At the HSE06 level, CaMg3Mo4O16 in C2 (remark: doubtful: it includes the strain energy of another functional's geometry) shows an energy of mixing from MgMoO4 and CaMoO4 in the P2/c structure of 26.15 meV/atom.
According to PBEsol, Y4CTe2 in C2/m has a shear modulus (Hill average) of 45.40 GPa, a Young's modulus (Hill average) of 112.1 GPa, a Poisson's ratio (Hill average) of 0.235, a longitudinal speed of sound in a polycrystal of 4.609 km/s, a transverse speed of sound in a polycrystal of 2.714 km/s and an elastic Debye temperature of 310.6 K.
At the HSE06 level, the FePtPdNi (11-20) surface in R3m (slab thickness = 8.0 Å) shows a work function of 4.51 eV.
According to HSE06, chalcopyrite MgGeSb2 has a volume of 31.3 Å³ per atom.
According to PBEsol, Te on the Se site in perovskite copper selenite in Pnma (with 25% tellurium) has a net spin moment of the cell of 3.999 μB and a largest spin moment on one atom of 0.585 μB.
According to HSE06, Ru2Ir2Co in R3m has a magnetic moment of 0.55 μB per atom.
At the PBEsol+DMFT level, V4AgAuS8 in Cm shows a largest lasting moment of a d shell in the paramagnet of 0.471 μB, a largest instantaneous moment of a d shell of 1.848 μB and a mass enhancement of the quasiparticles of 1.538.
At the v2-sregTM level, the MgYSc (100) surface in P4/nmm (slab thickness = 8.4 Å) shows a density of states within about 0.2 eV of the Fermi level of 1.421 states/eV per atom.
According to SCAN+rVV10, a neutral Pb-site vacancy in PbSe3 in Pnma (Pb-rich case, periodic cell with 32 atoms) (remark: doubtful: it includes the strain energy of another functional's geometry) has a formation energy of 1.85 eV.
At the r2SCAN level, Na on the Sr site in SrZnF5 in C2/c (substitution level 1/4) (remark: doubtful: the average over energy may be far from the value at the Fermi level itself, and can even change the other way) shows a density of states within about 0.4 eV of the Fermi level of 0.642 states/eV per atom.
According to AM05, Ta2MoWSi2C6 in Cm (remark: doubtful: it includes the strain energy of another functional's geometry) has a formation energy of 0.26 eV per atom.
According to PBEsol, Ag on the Cu site in BaCuN in P4_2/mmc (substitution level 1/8) has a calculated gap between filled and empty levels of 0.000 eV.
At the r2SCAN level, NbGeAs in P4/nmm shows a lattice constant a of 3.586 Å and a lattice constant c of 7.945 Å.
At the r²SCAN+SOC level, a sheet of NbTe5 in Cmcm (1 monolayer) shows a density of states within about 0.2 eV of the Fermi level of 0.399 states/eV per atom.
At the GAM level, chalcopyrite BeSiAs2 shows a formation energy of 0.09 eV per atom.
At the r2SCAN level, a neutral Si-site vacancy (site 11 of 15) in SnSi15 in Cm (Sn-rich case, periodic cell with 48 atoms) shows a formation energy of 1.71 eV.